AuLa2Mg4Pt (space group #38) / r2SCAN / states at Fermi level with spin-orbit coupling 0.51 per eV per atom
Ta4Fe3 (space group I4/mmm) / r2SCAN / states at Fermi level with spin-orbit coupling 0.52 per eV per atom / cohesive energy with spin-orbit coupling 6.32 eV/atom
BiGa2Y (space group #123) / r2SCAN / states at Fermi level with spin-orbit coupling 0.24 per eV per atom
AuBNb (space group #63) / r2SCAN / states at Fermi level with spin-orbit coupling 0.32 per eV per atom
Mg2Pd9Sn (space group #107) / r2SCAN / states at Fermi level with spin-orbit coupling 0.76 per eV per atom
AlGeTe3 (space group #36) / r²SCAN+rVV10 / states at Fermi level with spin-orbit coupling 0.44 per eV per atom
CoPd2Pt (space group P4mm) / r2SCAN / states at Fermi level with spin-orbit coupling 0.90 per eV per atom
Ta4GaSi (space group P4/mcc) / r2SCAN / states at Fermi level with spin-orbit coupling 0.54 per eV per atom